Computed values

With PBEsol, we obtain for MgSrO₂ in #129 (remark: doubtful: the cell is unstable against strain in DFT) an elastic constant C11 of -1222 GPa, an elastic constant C12 of 1505 GPa, an elastic constant C13 of 38.01 GPa, an elastic constant C33 of 197.3 GPa and an elastic constant C44 of 46.44 GPa.